| compound | space group | case | method | remark | ΔHf [eV atom⁻¹] |
|---|---|---|---|---|---|
| Ge5SiN8 | I-4 | - | DFT (PBEsol) | doubtful | -0.26 |
| PbZnS2 | P63mc | - | r2SCAN+rVV10 | - | -0.76 |
| AuYO2 | P4mm | - | rev-vdW-DF2 | - | -1.66 |
| TaNbO5 | P1 | P1 order with 67% unlike pairs | DFT (PBE) | - | -2.77 |
| A15 Ti3Hg | Pm-3n | - | rVV10 | - | -0.05 |
| Co4ZnGe3 | R3 | - | MACE-MPA-0 (machine-learned potential) | - | -0.17 |
| HfGeSiO6 | P2 | - | rSCAN | doubtful: it includes the strain energy of another functional's geometry | -2.68 |
| CdZnAs4 | F222 | - | PET-OMat-S (machine-learned potential) | - | -0.06 |